DFT results

wurtzite GaN (P63mc), Cd_Ga-In_Ga complex, charge +1, spin 1, about C1 symmetry, nucleus: Ga with 4 N at 1.93 to 1.96 Å, 1.96 Å from the atom with the most spin by DD-PBE0 on HSE06 geometries -> quadrupole coupling eQVzz/h of ⁶⁹Ga 12.9 MHz, net spin on the atom (in its Voronoi cell) -0.002 electrons
β-Ga2O3 (C2/m), Be_Ga-H_i complex, charge +1, spin 1/2, on the Ga site with 4 O at a mean 1.84 Å, about C1 symmetry, nucleus: Ga with 4 O at 1.82 to 1.87 Å, 3.36 Å from the atom with the most spin by PBEsol on HSE06 geometries -> quadrupole coupling eQVzz/h of ⁶⁹Ga 21.1 MHz, net spin on the atom (in its Voronoi cell) -0.001 electrons